Calculated properties

* tetragonal Cs3RbTe2 [#115], neutral cesium vacancy (V(Cs)) (site 1 of 3), 24-atom cell: HSE06 calculated widest gap near the Fermi level 2.389 eV, net spin moment of the cell 1 μB, largest spin moment on one atom 0.160 μB